Tl2SnPbSe3 [Cm] by r2SCAN → formation energy -0.50 eV/atom
hexagonal Ti₄ZnSiC₂ [P6̄m2, hexagonal] by PBEsol → formation energy -0.75 eV/atom
orthorhombic Cd₅Hg₂S₆Se [Imm2, orthorhombic] by PBEsol → formation energy -0.51 eV/atom
rhombohedral ZnSnBr₆ [R3̄, rhombohedral] by PET-MAD-S 1.6+D3(BJ) (machine-learned potential) → formation energy -0.96 eV/atom